Computed values

crystal, system, theory, quadrupole coupling constant C_Q(²⁷Al) [MHz], atomic spin population (Voronoi partitioning) [electrons]
aluminum nitride (AlN), "substitutional beryllium on the aluminum site, charge 0, spin 1/2, about C3v symmetry, nucleus: Al with 4 N at 1.89 to 1.91 Å, 4.97 Å from the atom with the most spin, mean of 3 alike", DD-PBE0 on HSE06 geometries, 1.53, 0.002
corundum (alumina), "substitutional mercury on the aluminum site, charge +2, spin 1/2, about C1 symmetry, nucleus: Al with 6 O at 1.84 to 1.99 Å, 1.87 Å from the atom with the most spin", DD-PBE0 on HSE06 geometries, -1.75, -0.002